DFT results

Task: estimate the HSE06 result for rock-salt ScSe [Fm-3m].
Answer: D(E) averaged from about 0.4 eV below to about 0.4 eV above E_F 0.518 states/eV per atom

Task: estimate the r²SCAN+rVV10 result for the orthorhombic Ta2CN(110) surface [#36] (12.4 Å film).
Answer: D(E) averaged from about 0.2 eV below to about 0.2 eV above E_F 0.436 states/eV per atom

Task: estimate the PBEsol+DMFT result for orthorhombic RuCo6Rh2 [#71].
Answer: largest persistent d-electron local moment in the paramagnet 0.448 Bohr magnetons, largest instantaneous d-electron local moment 1.570 Bohr magnetons and quasiparticle mass enhancement factor m*/m_b 1.674

Task: estimate the PBEsol result for Ba2In3GaO8 [R-3m].
Answer: arithmetic mean of the Voigt and Reuss shear moduli 24.91 GPa, Hill Young's modulus E_H 69.87 GPa, isotropic Poisson ratio (VRH) 0.403, longitudinal sound speed in the polycrystalline material 4.903 km s⁻¹, polycrystalline shear wave velocity 1.980 km s⁻¹ and Debye temperature derived from elastic moduli 269.2 K

Q: What does PBEsol give for trigonal KLiHgF6 [#149] (remark: without LO-TO splitting)?
A: The highest optical phonon frequency at Γ is 452 cm-1.

Task: estimate the PET-OMAD-S+D3(BJ) (machine-learned potential) result for the trigonal MgZn3Te4(11-20) surface [#156] (4.3 Å film).
Answer: E_surf 0.48 J/m^2

Task: estimate the PBEsol result for neutral S on the Se site (S_{Se}) in monoclinic NaSeAsS [#9] (32-atom cell).
Answer: calculated width of the largest electronic gap close to E_F 0.850 eV and calculated E_gap (HOMO-LUMO) 0.850 eV

Q: What does PBEsol give for Sn incorporated on the Bi sublattice (Sn_{Bi}) in hexagonal CaCuBi [#186] (1 in 8)?
A: The D(E) averaged from about 0.4 eV below to about 0.4 eV above E_F is 0.148 states/eV per atom.

Q: What does vdW-DF3-opt2 give for triclinic Au3Ge2 [#2]?
A: The D(E) averaged from about 0.2 eV below to about 0.2 eV above E_F is 0.346 states/eV per atom.

Task: estimate the HISS result for the tetragonal Sr2NiO3Cl(100) surface [#129] (7.6 Å film).
Answer: calculated band-gap energy 1.54 eV

Q: What does vdW-DF-cx give for a slab model of the (001) surface of SrCo4Ge6 (about 8 Å thick (on the ordered crystal's own axes), with Sn for the outermost Ge)?
A: The D(E) averaged from about 0.2 eV below to about 0.2 eV above E_F is 0.532 states/eV per atom.

Q: What does r²SCAN+D3(BJ) give for a two-dimensional structure of rhombohedral Ga2SeS [#160] (3 layers)?
A: The calculated direct gap E_g,dir is 2.013 eV.

Q: What does HSE06 give for the monoclinic Fe4ZnGa(010) surface [#12] (8.1 Å film) (remark: doubtful: it includes the strain energy of another functional's geometry)?
A: The E_surf is 1.45 J/m^2.

Q: What does PBEsol give for the tetragonal MoCo8(101) surface [#139] (12.7 Å film) (remark: doubtful)?
A: The net magnetic moment μ is 1.08 μ_B/atom.

Q: What does r2SCAN give for SrCaLa2Ag2Te6 [Pm]?
A: The enthalpy of formation is -1.47 eV atom⁻¹.

Task: estimate the r2SCAN result for YAgSSe [R-3m].
Answer: hole conductivity effective mass (directional harmonic mean) 1.127 m0

Q: What does PBE0 give for Ru incorporated on the Sn sublattice (Ru_{Sn}) in orthorhombic SrSnO3 [#74] (1 in 6) (remark: doubtful)?
A: The calculated width of the largest electronic gap close to E_F is 2.607 eV and the calculated E_gap (HOMO-LUMO) is 2.607 eV.
Measurements on undoped SrSnO3 (Pnma) find a band gap of 3.93 eV.

Task: estimate the r2SCAN result for Li incorporated on the Ni sublattice (Li_{Ni}) in tetragonal Rh2PtNi [#123] (1 in 8).
Answer: lattice parameter a 3.767 Å, c 3.807 Å, mean dopant-site bond length (CN = 12) 2.682 Å and ΔV_atom/V_atom 0.037 %

Q: What does optB88-vdW give for a neutral vacancy on the Ta sublattice (V_{Ta}) (next to 1 Ni and 3 Ru) in rhombohedral Ta2RuNiSi2 [#160] (24-atom cell) (remark: doubtful: the moment doesn't fit the electron count, so bands are partly filled on this k-mesh)?
A: The total magnetic moment per cell is 0.677 Bohr magnetons and the largest local spin magnetic moment μ_spin is 0.111 Bohr magnetons.

Q: What does PBEsol give for Ru incorporated on the Sn sublattice (Ru_{Sn}) (10-fold site) in hexagonal Pt2Sn3 [#194] (16.7% Ru)?
A: The D(E) averaged from about 0.4 eV below to about 0.4 eV above E_F is 0.628 states/eV per atom.

Q: What does HISS give for triclinic Ba2Sr2Ge2AsSe7 [#1] (close pair) (remark: doubtful: it includes the strain energy of another functional's geometry)?
A: The defect–defect interaction energy (negative if attractive) is -1.010 eV.

Task: estimate the r²SCAN+D3(BJ) result for V substituting for Hf (site 2 of 3) in Hf3ZrS7Se [Pm] (1 in 6).
Answer: total magnetic moment per cell 1.062 Bohr magnetons and largest local spin magnetic moment μ_spin 1.257 Bohr magnetons

Q: What does PBEsol give for neutral N at an interstitial site (N_{i}) in monoclinic Cr5S8 [#12] (26-atom cell) (remark: not the ground state)?
A: The D(E) averaged from about 0.4 eV below to about 0.4 eV above E_F is 0.475 states/eV per atom, the spin polarisation near the Fermi level is 33.24 %, the total magnetic moment per cell is 23 Bohr magnetons and the largest local spin magnetic moment μ_spin is 2.396 Bohr magnetons.

Task: estimate the PET-OMAD-S (machine-learned potential) result for Cu incorporated on the Ir sublattice (Cu_{Ir}) in hexagonal V2Ru3Ir3 [#187] (1 in 9).
Answer: substitution energy 1.18 eV

Task: estimate the r2SCAN result for the orthorhombic Zr2Al3(100) surface [#43] (11.9 Å film).
Answer: E_surf 1.87 J/m^2

Task: estimate the HSE06 result for rhombohedral Cs5CuBi2 [#166].
Answer: electron band mass 0.17 m0

Task: estimate the rev-vdW-DF2 result for rhombohedral TaIrCoAl [#160].
Answer: largest local spin magnetic moment μ_spin 1.240 Bohr magnetons

Q: What does PBEsol give for the tetragonal Sc4CS3(100) surface [#139] (12.6 Å film)?
A: The E_surf is 0.72 J/m^2.

Q: What does PBEsol give for the tetragonal Nb5W4Mo(101) surface [#123] (6.3 Å film)?
A: The E_surf is 3.56 J/m^2.

Task: estimate the r2SCAN result for neutral Hf on the Co site (Hf_{Co}) in monoclinic ScHf2Co4Si4 [#12] (33-atom cell).
Answer: D(E) averaged from about 0.4 eV below to about 0.4 eV above E_F 0.516 states/eV per atom

Task: estimate the r2SCAN result for tetragonal NdRhSi3 [#107].
Answer: calculated band-gap energy 0.00 eV

Task: estimate the LDA result for As substituting for Ge in Ti5Ge2Bi [Fmmm] (1 in 8).
Answer: D(E) averaged from about 0.4 eV below to about 0.4 eV above E_F 1.035 states/eV per atom